## 4H-silicon carbide [P6₃mc], C_Si–F_C pair, 4H polytype, charge 0, spin 1/2, on the hexagonal site of Si and the quasi-cubic site of C, about Cs symmetry, nucleus: Si with 4 C at 1.87 to 2.00 Å, 3.22 Å from the atom with the most spin
DD-PBE0 on HSE06 geometries results
remark: the isotropic part lacks core polarization
isotropic ²⁹Si hyperfine coupling a: -71.7 MHz
axial ²⁹Si hyperfine coupling b (A∥ = a + 2b): -7.35 MHz

## diamond cubic silicon, Ga_Si–S_Si pair, charge 0, spin 1/2, about C3v symmetry, nucleus: Si with 3 Si at 2.35 Å and 1 S at 2.39 Å, with the most spin, mean of 3 alike
PBEsol on HSE06 geometries results
remark: probably depends on the cell's size; the isotropic part lacks core polarization
isotropic ²⁹Si hyperfine coupling a: -21.2 MHz
axial ²⁹Si hyperfine coupling b (A∥ = a + 2b): -8.99 MHz